Simulation summary

Q: What does HSE06 give for BO3Sc in P2_1?
A: The computed band gap is 6.0 eV.

Task: estimate the r2SCAN+U result for BaFe2O6Ti in C2/c.
Answer: net magnetic moment 0.0 μB per atom

Q: What does r²SCAN give for S5SiSr2Zn in Pnma?
A: The formation energy is -1.5 eV per atom.

Task: estimate the r²SCAN result for Bi2CsNa2Y in P-3m1.
Answer: net magnetic moment 0.0 μB per atom

Task: estimate the r2SCAN+rVV10 result for NaSbSe2 in C2/c.
Answer: shear modulus 16 GPa and Young's modulus 40 GPa

Task: estimate the r²SCAN result for HfN3NiY in C2.
Answer: net magnetic moment 0.0 μB per atom

Q: What does r2SCAN+rVV10 give for In2Te3 in P2/m?
A: The density is 5.64 g/cm³, the cohesive energy is 2.96 eV/atom and the states at Fermi level is 0.118 per eV per atom.
Experiment gives In2Te3 (F-43m) a density of 5.75 g/cm³ and a cohesive energy of 2.72 eV per atom (heats of formation).

Q: What does r²SCAN give for CNTa2 in P6_3/mmc?
A: The volume is 11 Å³ per atom.